Formula & Symmetry & System & Theory & Remark & Result & lab value \\
\hline
tetragonal TlInTe₂ & I4/mcm & (110) slab & r2SCAN & may be polar & surface formation energy 0.45 J m-2 & - \\
monoclinic Ti₅O₉ & Cm & - & r2SCAN & - & energy relative to competing phases 49 meV per atom & - \\
rock-salt RbF & - & - & r2SCAN & - & clamped-ion permittivity ε_∞ computed with the r2SCAN functional 2.06 & electronic permittivity = 1.93 \\
orthorhombic Cu(HCO₃)(NO₃) & Pmn2₁ & - & r2SCAN+U+rVV10 & - & mass per unit volume 2.74 g cm⁻³ & - \\
tetragonal ZrTc₄Ge₂ & P4₂/mnm & - & r2SCAN & - & ΔE_f -0.37 eV atom⁻¹ & - \\
monoclinic CsAlTe₂ & C2/c & - & r2SCAN+rVV10 & - & mass per unit volume 4.41 g cm⁻³; energy relative to competing phases -106 meV per atom; cohesive energy (E_coh) 3.39 eV atom⁻¹ & - \\
tetragonal LiTlCd₂Te₄ & I4̄2m & - & r2SCAN+rVV10 & - & bulk modulus B 33 GPa & - \\
rhombohedral LaNi₄ & R3̄m & - & PBEsol & - & ⟨γ⟩_Wulff 1.10 J m-2; proportion of the equilibrium particle surface occupied by the dominant facet type 56 %; flatness of the minimum-surface-energy crystal shape 2.54; elongation of the crystal's equilibrium form 1; E_f of a 5 nm nanoparticle -0.104 eV atom⁻¹ & - \\
orthorhombic Ta₃Pd₅Te₂ & Amm2 & (001) slab & r2SCAN & - & molecular H₂S adsorption energy (DFT, r2SCAN) -0.11 eV & - \\
orthorhombic Mg₄CdTeSe₄ & Imm2 & - & HSE06 & - & computed E_g^dir 2.34 eV; computed band gap with SOC 2.27 eV & - \\
orthorhombic Al₂TeO₆ & Pnma & - & r2SCAN & - & net spin moment 0.00 μB per atom & - \\
KHf4Nb2N9 & C2 & (001) surface & r2SCAN & - & surface formation energy 0.30 J m-2 & - \\